First-principles data

Formula; Space group; Case; Method; Remark; Result; observed
BaPbZr2O6; #8; -; PBEsol; -; "wavenumber of the lowest-lying optical phonon at the Brillouin zone centre (negative if imaginary) -28.30 cm^-1; one-third of the trace of the high-frequency dielectric tensor 5.497; n_avg (long-wavelength limit, mean over directions) 2.345"; -
LaHg2; #191; -; r2SCAN; -; wavenumber of the lowest-lying optical phonon at the Brillouin zone centre (negative if imaginary) 45.34 cm^-1; -
Li2ZrTeO6; #146; biaxially strained by -1.6% in the (0001) plane; PBE; -; "wavenumber of the lowest-lying optical phonon at the Brillouin zone centre (negative if imaginary) 164.7 cm^-1; one-third of the trace of the high-frequency dielectric tensor 4.350; n_avg (long-wavelength limit, mean over directions) 2.086; signed birefringence (nε − nω) 0.072"; -
B3NPAs; #156; -; PET-MAD-S 1.6 (machine-learned potential); -; wavenumber of the lowest-lying optical phonon at the Brillouin zone centre (negative if imaginary) 162.0 cm^-1; -
LiPd2Cd; Fm-3m; -; PET-MAD-S 1.6 (machine-learned potential); -; wavenumber of the lowest-lying optical phonon at the Brillouin zone centre (negative if imaginary) 129.9 cm^-1; -
Fe2Ni5; C2/m; -; MEAM (force field); -; wavenumber of the lowest-lying optical phonon at the Brillouin zone centre (negative if imaginary) 128.2 cm^-1; -
GeSi3C3Sn; Cm; -; PET-OMAD-S (machine-learned potential); -; wavenumber of the lowest-lying optical phonon at the Brillouin zone centre (negative if imaginary) 114.4 cm^-1; -
SiSn; Pmma; -; GFN1-xTB (tight binding); -; wavenumber of the lowest-lying optical phonon at the Brillouin zone centre (negative if imaginary) 20.20 cm^-1; -
GaAl3P2As2; #6; -; PBEsol; -; wavenumber of the lowest-lying optical phonon at the Brillouin zone centre (negative if imaginary) 71.93 cm^-1; -
ordered Sn0.1Si0.9; #119; +1% axial strain in the [001] direction; GFN1-xTB (tight binding); -; wavenumber of the lowest-lying optical phonon at the Brillouin zone centre (negative if imaginary) 54.97 cm^-1; -
ordered GaP0.5Sb0.5; #115; biaxially strained by +1.5% in the (001) plane; LAK; doubtful: the result may have an error that comes from the set-up or the analysis; wavenumber of the lowest-lying optical phonon at the Brillouin zone centre (negative if imaginary) 135.3 cm^-1; -
ordered Ge0.5Si0.5C; #156; biaxially strained by +3.6% in the (11-20) plane; GFN1-xTB (tight binding); -; wavenumber of the lowest-lying optical phonon at the Brillouin zone centre (negative if imaginary) 184.5 cm^-1; -
SrCaRu2O6; #123; -; SevenNet-l3i5 (machine-learned potential); -; wavenumber of the lowest-lying optical phonon at the Brillouin zone centre (negative if imaginary) -208.8 cm^-1; -
WS2; -; sheet, +1% uniaxial strain in its plane, at right angles to a shortest lattice vector; PBE; -; wavenumber of the lowest-lying optical phonon at the Brillouin zone centre (negative if imaginary) 286.2 cm^-1; -
Li2PdIn; #216; -; r2SCAN; -; wavenumber of the lowest-lying optical phonon at the Brillouin zone centre (negative if imaginary) 135.7 cm^-1; -
hexagonal close-packed Zn; -; -; r2SCAN; -; wavenumber of the lowest-lying optical phonon at the Brillouin zone centre (negative if imaginary) 79.13 cm^-1; -
PdP2; #15; biaxially strained by +1% in the (001) plane; PBEsol; -; wavenumber of the lowest-lying optical phonon at the Brillouin zone centre (negative if imaginary) 121.1 cm^-1; -
In5GaNAs5; #156; -; GFN1-xTB (tight binding); -; wavenumber of the lowest-lying optical phonon at the Brillouin zone centre (negative if imaginary) -28.71 cm^-1; -
ordered AlAs0.5Sb0.5; #115; -; PBE+D3(BJ); -; wavenumber of the lowest-lying optical phonon at the Brillouin zone centre (negative if imaginary) 73.21 cm^-1; -
PbSnAs2; #160; -; PBE+D3(BJ); -; wavenumber of the lowest-lying optical phonon at the Brillouin zone centre (negative if imaginary) 29.72 cm^-1; -
Cs3BrI2; #123; -; LDA; -; wavenumber of the lowest-lying optical phonon at the Brillouin zone centre (negative if imaginary) 32.26 cm^-1; -
Pb2SSe; R-3m; -; revPBE; -; wavenumber of the lowest-lying optical phonon at the Brillouin zone centre (negative if imaginary) 32.63 cm^-1; -
Al2O3; #148; biaxially strained by -4.5% in the (0001) plane; PBE; -; "wavenumber of the lowest-lying optical phonon at the Brillouin zone centre (negative if imaginary) 280.9 cm^-1; one-third of the trace of the high-frequency dielectric tensor 3.071; n_avg (long-wavelength limit, mean over directions) 1.752; signed birefringence (nε − nω) -0.006"; "unstrained Al2O3 (phase not stated): electronic permittivity 3.1, refractive index 1.8 (rounded); unstrained Al2O3 (sapphire, R-3c): size of the birefringence 0.0079 (single crystal, at 900 nm)"
rock salt MgS; -; biaxially strained by +1% in the (001) plane; PBEsol; -; "wavenumber of the lowest-lying optical phonon at the Brillouin zone centre (negative if imaginary) 220.7 cm^-1; one-third of the trace of the high-frequency dielectric tensor 5.536; n_avg (long-wavelength limit, mean over directions) 2.353; signed birefringence (nε − nω) -0.008"; "unstrained MgS (B1, Fm-3m): refractive index 2.271 (at 589 nm); unstrained MgS (rock salt, Fm-3m): electronic permittivity 5.1"